DFT results

Crystal & Space group & System & Functional & Result \\
\hline
Co3Ta2ZrB5 & No. 194 & - & DFT-PBE & max. atomic spin moment ms 0.000 μ_B \\
VPbGe2 & No. 156 & on the lattice of PbSiGe2 & DFT-PBE & mean nearest-neighbor separation 2.642 angstrom; ⟨d⟩ from the V site to its 4 NNs 2.540 angstrom \\